ZrHf2SSe5 (Cm, monoclinic), biaxially strained by -2% in the (001) plane | HSE06+D3 | theoretical smallest direct gap 1.940 eV | energy relative to the unstrained cell 9.587 meV/atom | mean in-plane stress, positive in tension -3.062 GPa
Hg4S3Te (R3m) | DFT-PBEsol | elastic constant C44 11.51 GPa | Poisson's ratio (Hill average) 0.380 | longitudinal speed of sound in a polycrystal 3.047 km/s | transverse speed of sound in a polycrystal 1.343 km/s | elastic Debye temperature 149.5 K
ordered Sc0.5Al0.5N (P4/mmm, tetragonal), 1.5 GPa | sX-LDA | theoretical smallest direct gap 1.566 eV
AlZn2Cu (I-4m2, tetragonal) | TM | theoretical band gap 0.00 eV
Hf2N2Te (P63/mmc, hexagonal) | PET-OMAD-S (machine-learned potential) | shear modulus (Hill average) 66.62 GPa | Young's modulus (Hill average) 173.4 GPa | elastic constant C11 247.0 GPa | elastic constant C12 131.8 GPa | elastic constant C13 83.79 GPa | elastic constant C33 227.8 GPa
AcCuOTe (P4/nmm), +2% biaxial strain in the (001) plane, other dimensions held | MACE-MPA-0 (machine-learned potential) | energy relative to the unstrained cell 9.047 meV/atom | mean in-plane stress, positive in tension 3.188 GPa
Al2CS (P-4m2, tetragonal) | DFT-PBEsol (remark: without LO-TO splitting) | highest zone-center phonon 713 cm-1
Mg4LaCaAs4 (C2/m, monoclinic) | PET-MAD-S 1.6 (machine-learned potential) | formation energy -1.14 eV/atom